First-principles data

* Ta₂ON₂ (Imm2, No. 44): r2SCAN meta-GGA volume 11.4 Å³ per atom
* BiCuTiO₄ (Cmme, No. 67): r2SCAN+rVV10 energy of formation -1.94 eV per atom
* Zr3Co5Ni16 (P-43m): r2SCAN meta-GGA net moment 0.63 μB per atom
* Y₂RuO₇ (P-1, No. 2): r2SCAN+rVV10 calculated band gap 1.11 eV
* La₂TiO₅(401) surface (Cmc2₁, No. 36): r2SCAN meta-GGA surface energy 1.02 J/m²
* CuO (P42/mmc): r2SCAN meta-GGA density 6.14 g/cm³, energy above competing phases 9 meV/atom, cohesive energy 4.13 eV/atom [measured: CuO (C2/c): density 6.4 g/cm³ (293 to 298 K), cohesive energy 744.8 kJ/mol, or 3.86 eV per atom (298 K)]
* Fr₂PtSb₂ (Cmcm, No. 63): G₀W₀@r2SCAN (with r2SCAN's spin-orbit coupling added) calculated least direct gap by G0W0 with spin-orbit coupling 1.31 eV, calculated excess of the least direct gap over the band gap by G0W0 with spin-orbit coupling 0.06 eV
* Li₄Cr₃Nb₂V₃O₁₆ (Cm, No. 8): a test of r2SCAN+U's magnetic order (no splitting calculated) (remark: not an altermagnet) mean altermagnetic splitting in HSE06 0.000 eV
* Au₄O₅Te (I-4m2, No. 119): r2SCAN meta-GGA energy of formation -0.28 eV per atom
* Mo₂SbO₆ (P4₂/mnm, No. 136): r2SCAN+U shear modulus 86 GPa, Young's modulus 228 GPa
* ScGa (Cmcm): r2SCAN meta-GGA shear modulus 52 GPa, Young's modulus 129 GPa
* PbHf₂O₂(102) surface (I4/mmm, No. 139): r2SCAN meta-GGA work function 3.53 eV
* V6Mo3C8 (P63/mcm): r2SCAN meta-GGA bulk modulus 289 GPa
* MgSc₂Se₄ spinel: r2SCAN meta-GGA volume 24.9 Å³ per atom
* GaGeF₇ (P2₁/c, No. 14): r2SCAN+rVV10 net moment 0.00 μB per atom
* Hg₃(BH₄)₂Te₂ (I2₁3, No. 199): HSE06 hybrid DFT calculated least direct gap 3.38 eV